Computed values

formula; system; functional; remark; result
gaseous ZrC10H30N6Si in the saturated vapor over solid Zr2(C6H18N4Si)2(NMe2)4 (C6H18N4Si has SMILES CN(C)[Si]([N-2])(N(C)C)N(C)C); molecular crystal, space group C2/c, 2 formula units per primitive cell; PBE0-D4//rev-vdW-DF2; "the same calculation in rev-vdW-DF2 missed its lab check on differences between like compounds; melting and decomposition are ignored; this method overstates metal-organics' vapor pressures, on average over tenfold"; molar fraction at a saturation vapour pressure of 1 Torr 1.8e-18
SiH2(NMe2)2 adsorbed on α-cristobalite SiO2(101) with 2.4 OSiMe3 and 2.4 OH per nm²; coverage 0.61 per nm², intact; r2SCAN+rVV10; "distant slab atoms move, so it may depend on the cell's size; one of several forms of this termination"; "shortest donor-H-to-acceptor distance in O-H···N hydrogen bonds from the surface 1.71 Å; largest adsorption-induced change in Si-N bond length 0.036 Å; largest adsorption-induced change in C-N bond length 0.022 Å"
Si2 W1; step edge parallel to [1-11] between (110) terraces, C11b structure, unreconstructed, one layer high, from the vicinal (2 1 -1) surface with terraces 5.9 Å wide, third lowest-energy edge termination in PBEsol at midway chemical potentials, whose least coordinated atom is W with 5 neighbours, with 1 fewer Si atom per period than the crystal and its terraces would have, for the Si atom with 7 neighbours within 3.13 Å; DFT-PBEsol; -; "displacement Δz from the ideal bulk site along the outward normal of the vicinal surface -0.02 Å; average change from bulk in the lengths of bonds to neighboring atoms -0.3 %"
polar orthorhombic (Pca21) HfO2 with Ba on 3.12% of the cation sites and compensating vacancies on 1.56% of the O sites; (111) film at +3% biaxial strain, one quasi-random Hf31BaO63 cell, uniform polarization reversal with the polar and spacer layers swapping roles; DFT (LDA); not checked against measurements; "barrier height for polarization switching 80.6 meV per formula unit; energy of the switched state relative to the initial state, with the dopant sites unchanged 12.7 meV per formula unit; P_s along c (ΔP/2) 45.1 μC/cm2"
gaseous GaCl2I; name: dichloroiodogallium; PBE0-D3(BJ)//ωB97X-D3(BJ); "not checked against measurements; probably a little low, as the bonds to iodine come out too short"; "E(neutral) − E(anion) with both at the neutral equilibrium geometry 0.73 eV; VDE (anion) 3.12 eV"
the gas-phase reaction cyclo[C(CH(CH3)2)CH2CH2C(CH3)CHCH] → cyclo[C(C(CH3)2)CH2CHC(CH3)CHCH] + H2; -; ωB97M-V//PBE0-D3(BJ); not checked against measurements; enthalpy of reaction at 298 K 112.9 kJ mol⁻¹
bare Ru(0001); "C atom (bonded to 2 H and 2 C; one of 2 alike) of intact adsorbed tricarbonyl(1,3-cyclohexadiene)ruthenium, coverage 0.99 per nm²"; RPBE ΔSCF on r2SCAN+rVV10 geometries; "its lab check passed, but had no case like this; at best metastable, as a reacted form is lower; a charge-transfer final state, so the main line may lie higher"; C 1s binding energy (referenced to the Fermi level, calibrated to one measured line) 284.75 eV
gas-phase dissociative ionization e⁻ + HiPr-amd → (CH3)2CHNHC(CH3)NC(CH3)2⁺ + H + 2 e⁻; parent molecule: N,N'-diisopropylacetamidine; B2GP-PLYP-D3(BJ)//ωB97X-D3(BJ); this method's mean absolute error is over its lab check's limit; thermochemical reaction threshold ΔE(0 K) 8.37 eV
gaseous W(CO)5(NCMe); name: (acetonitrile)pentacarbonyltungsten; ωB97M-V//ωB97X-D3(BJ); -; "C 2p character of the excess-electron orbital in the fragmented anion 45 %; W 5d character of the excess-electron orbital in the fragmented anion 20 %; O 2p character of the excess-electron orbital in the fragmented anion 19 %; W 6s character of the excess-electron orbital in the fragmented anion 5 %; proportion of the fragmented anion's extra-electron orbital not accounted for by shells occupied in the isolated atoms 7 %; rms radius of the added electron's orbital after fragmentation of the anion 2.2 Å"
porous carbon-doped oxide (SiCOH) with a methyl-to-silicon ratio of 2:3 (Si27C18O45H54 supercell); reaction Si-O + H2O → Si-OH + H-O of one molecule with one Si-O bond, at one 1.61 Å bond picked for a low transition state, with the attacked Si bonded to 4 O, and the leaving O to 2 Si at an angle of 133° to the bond; r2SCAN+rVV10; "this method missed its lab check on reaction energies; the glass is a bond-switching model"; "reaction free energy (25 °C, 1 bar of each gas) 0.32 eV; reaction free energy (400 °C, 1 bar of each gas) 0.91 eV; reaction free energy (900 °C, 1 bar of each gas) 1.66 eV"
AlMe3 adsorbed on hydroxylated bixbyite Y2O3(111), with 3.1 bridging OH per nm²; coverage 0.52 per nm², intact; HSE06-D3//r2SCAN+rVV10; "not checked against measurements; counts from the monomer, though the vapour can be largely dimers"; E_ad (negative values indicate attraction to the surface) -2.92 eV
4H-SiC; Pt_C center, 4H polytype, quasi-cubic (k) C site, neutral, 1e20 defects/cm³, 300 K, relaxation-time approximation; HSE06 (partly with r2SCAN force constants) + T-matrix and Boltzmann transport; "the same calculation in r2SCAN missed its lab check; from a small supercell, whose images affect the defect strongly"; "frequency up to which the spectral thermal conductivity integrates to 50% of κ_lat 5.3 THz; phonon mean free path (MFP) at which cumulative κ reaches 50% of the total 91 nm"
C-doped monoclinic HfO2 (P21/c) with 12.5% of cation sites substituted; stress-free, one quasi-random Hf28C4O64 cell; DFT (LDA); -; "ε_r^S (static, mean) 15.9; lowest principal low-frequency permittivity at constant strain, electronic plus ionic 14.1; intermediate principal value of the clamped static dielectric tensor 16.1; ε_max^S (static, largest principal value) 17.6"
aqueous cleavage of the Si-Si bond of SiH2-SiH2 in the ring SiH2(SiH2)5 (a cluster model of amorphous silicon) by water; 3 further explicit waters, in pure water, associative path; PBE0-D3(BJ)/SMD//B3LYP-D4; "this method missed its lab check; in ωB97M-V/SMD it lies below a neighboring minimum, so is no barrier from that side"; "free energy of activation from the separated reactants to the first transition state at 25 °C (Si–O bond formation with 2 hydrogen transfers) 107.2 kJ mol⁻¹; Gibbs free energy of TS3 (2 H transfers) relative to the separated reactants at 25 °C 99.3 kJ mol⁻¹"
H-terminated Si0.5Ge0.5(100)-(2×1) (one H per dimer atom); reaction Ge-H* + Ge2H6 → Ge-GeH2(GeH3)* + H2, 1.22 nm² cell, gas at 10 Pa; transition-state theory on ωB97M-V//r2SCAN+rVV10; "r2SCAN+rVV10 missed its lab check on sticking probabilities; a lower path may exist; one random arrangement of the alloy"; "lg(r_net / s⁻¹) per site, competing pathways excluded, T = 150 °C -21.5; lg(r_net / s⁻¹) per site, competing pathways excluded, T = 250 °C -17.3; lg(r_net / s⁻¹) per site, competing pathways excluded, T = 350 °C -14.4; lg(r_net / s⁻¹) per site, competing pathways excluded, T = 450 °C -12.3"
the reaction CH3N(CH)CH2CH(CH3)O* → CH3N(C)CH2CH(CH3)O* + H* on Ni(111); -; rev-vdW-DF2; this method missed its lab check; E_TS − E_IS, with the adsorbed reactant as initial state 0.09 eV
CuCl/Cu(111); -; detailed balance with unit sticking on optB88-vdW//rev-vdW-DF2; the same calculation in rev-vdW-DF2 missed its lab check on binding energies; "common logarithm of the desorption rate coefficient k_des in s⁻¹ at 200 °C -9.9; common logarithm of the desorption rate coefficient k_des in s⁻¹ at 300 °C -5.4; common logarithm of the desorption rate coefficient k_des in s⁻¹ at 400 °C -2.4"
Rh(CH2CHCHCH2)/Rh(111); -; rev-vdW-DF2; this method missed its lab check; formation energy E_f with respect to solid rhodium and gaseous CH4 and H2 3.87 eV
sphalerite-structure AlN:Y (25 at.% of cations); stress-free, one quasi-random Al36Y12N48 cell; HSE06 on r2SCAN+rVV10 geometries; not checked against measurements; "valence band edge relative to the wurtzite VBM, with levels aligned at the anions -0.10 eV; CBM offset from the wurtzite phase with alignment at the anions -0.36 eV"
O vacancy with added H near the interface of HfO2/SiO2 on Si0.75Ge0.25(001) strained to Si; 0.1 Å into the amorphous SiO2 from interface 1, the upper (001) face of Si0.75Ge0.25 against SiO2; DFT-HSE06; "one site in one model; shallow levels aren't counted"; "q(E_F = E_VBM), Si0.75Ge0.25 1 e; stable charge state for the Fermi level at the Si0.75Ge0.25 conduction band minimum -1 e"
elementary step C2H5* + * → CH3* + CH2* on tetragonal MoSi2(112) with Si termination; -; RPBE//rev-vdW-DF2; -; E_TS − E_IS, with the adsorbed reactant as initial state 2.71 eV
surface-chlorinated (-111)-oriented monoclinic HfO2 carrying 2.3 terminally bound and 6.9 bridge-bonded Cl per nm²; bis(cyclopentadienyl)ruthenium adsorbed, 1.31 nm² cell; transition-state theory on r2SCAN+rVV10; "not checked against measurements; includes the strain of a crowded layer"; "activation energy of non-dissociative desorption at 250 °C (Arrhenius) 0.41 eV; lg(A/s⁻¹) for desorption of the undissociated molecule, T = 250 °C 16.0; base-10 logarithm of the rate constant for desorption of the intact molecule in s⁻¹ at 150 °C 11.1; base-10 logarithm of the rate constant for desorption of the intact molecule in s⁻¹ at 250 °C 12.1; base-10 logarithm of the rate constant for desorption of the intact molecule in s⁻¹ at 350 °C 12.7; base-10 logarithm of the rate constant for desorption of the intact molecule in s⁻¹ at 450 °C 13.1"
two-quintuple-layer α-In2Se3 slab (tetrahedral sides adjoining the van der Waals gap) during interlayer slip from AcBbA-BcCaB to AcBbA-CaAbC; under a vertical pressure of 0.5 GPa, sites lettered from the bottom, anions in capitals; rev-vdW-DF2; "not checked against measurements; a layer's own planes slip at some shifts, so it may keep its form only by symmetry"; "lattice constant (fixed at the monolayer value) 4.057 Å; change in the electrostatic potential discontinuity, top-side minus bottom-side vacuum 25.4 mV; switchable vertical polarization in 2D (half the absolute difference in areal dipole density between the two states) 0.113 pC/m"
Mo(NH)F_ads + H_ads → Mo(NH)_ads + HF_ads on Mo2N(001) (β phase, Mo/N-terminated); -; optB88-vdW//rev-vdW-DF2; "this method puts whole depositions too far uphill; the program warned about an electronic state"; energy of reaction with all species adsorbed separately 2.51 eV